First-principles data

| Crystal | Symmetry | Case | Method | Calculated band gap [eV] |
|---|---|---|---|---|
| InGaAl2N4 | Pm | -0.75% uniaxial strain along [100] | HSE06@PBE | 2.92 |